{"formula": "a-SiO2 with F coverage of 4.1 nm⁻²", "case": "N atom (in C8H24MoN4; bonded to 2 C and Mo, and to Si of the surface) of reacted Mo(NMe2)4 (inserted into a surface Si-O bond), coverage = 0.69/nm2", "xc": "HSE06 ΔSCF on r²SCAN+rVV10 geometries", "remark": "not checked against measurements; one small patch, and a learned potential made the glass; the surface is metastable, as it has a lower form; other products may be lower", "core-level N 1s binding-energy shift (relative to N bonded to 2 C and Mo in gaseous Mo(NMe2)4) [eV]": 2.05}